{"formula": "CaPt3", "sg": "R-3m, #166", "xc": "r2SCAN", "average Bader volume per Ca atom [Å³]": 12.8, "average Bader volume per Pt atom [Å³]": 20.2}
{"formula": "Ba2PdCuSb2", "sg": "P-6m2", "xc": "r2SCAN+rVV10", "remark": "metallic, and in good metals electrons carry most of the heat", "bulk-to-shear modulus ratio": 1.99, "longitudinal wave velocity [km/s]": 3.76, "shear wave velocity [km/s]": 2.06, "average sound velocity [km/s]": 2.30, "Debye characteristic temperature [K]": 222, "theoretical minimum κ_L [W/(m K)]": 0.46}
{"formula": "Lu2NS", "sg": "P63/mmc", "xc": "r2SCAN", "DOS at the Fermi level [per eV per atom]": 0.33}
{"formula": "ordered EuI1.5Br0.5", "sg": "P3m1, #156", "xc": "r2SCAN+rVV10", "net spin moment [μ_B/atom]": 2.3}
{"formula": "TbCoSi3", "sg": "I4mm", "xc": "r2SCAN", "remark": "metallic, and in good metals electrons carry most of the heat", "electron thermal conductivity k_e at 300 K (WF law) [W/(m K)]": 33, "bulk-to-shear modulus ratio": 1.69, "longitudinal wave velocity [km/s]": 6.05, "shear wave velocity [km/s]": 3.48, "average sound velocity [km/s]": 3.87, "Debye characteristic temperature [K]": 462, "theoretical minimum κ_L [W/(m K)]": 1.2}
{"formula": "Ca5MgIn4", "sg": "P4/mmm", "xc": "r2SCAN", "elastic constant C11 [GPa]": 49.2, "elastic constant C12 [GPa]": 28.4, "elastic constant C13 [GPa]": 29.0, "elastic constant C33 [GPa]": 46.4, "elastic constant C44 [GPa]": 38.6, "elastic constant C66 [GPa]": 36.3}
{"formula": "GeSeTe3Zr", "sg": "Cmc2_1, #36", "xc": "r2SCAN+rVV10", "computed spin-orbit-corrected direct band-gap energy [eV]": 0.48}
{"formula": "ordered Rb0.5K0.5Au2As", "sg": "I-4, #82", "xc": "r2SCAN+rVV10", "mean atomic volume [Å3/atom]": 32}
{"formula": "Fe2RuPt8", "sg": "C2/m", "xc": "r2SCAN", "maximum ρλ over the transport axes [×10⁻¹⁶ Ω m²]": 19.0, "spin polarization of the current [%]": 40}
{"formula": "Sc2YZn2", "sg": "Cmcm, #63", "xc": "r2SCAN", "principal EFG component V_zz at the Y site [×10²¹ V/m²]": 2.70, "Y-site field-gradient asymmetry parameter": 0.30}
{"formula": "Cs2KVF6", "sg": "R-3m", "xc": "r2SCAN+U", "net spin moment [μ_B/atom]": 0.2}
{"formula": "BiI6KTl2", "sg": "R3, #146", "xc": "r2SCAN+rVV10", "centroid of the occupied Bi 6s PDOS (E_VBM = 0) [eV]": -10.20, "Bi 6p orbital occupancy per atom": 2.2, "I 5p orbital occupancy per atom": 5.3, "centroid of the occupied I 5p PDOS (E_VBM = 0) [eV]": -1.27}